Simulation summary

monoclinic hafnium zirconium aluminum nitride HfZrAlN3 [C2, no. 5] / SevenNet-0 (machine-learned potential) / volume 11 Å³/atom
Al5InSb6 [P31m] / MACE-MPA-0 (machine-learned potential) / volume 31 Å³/atom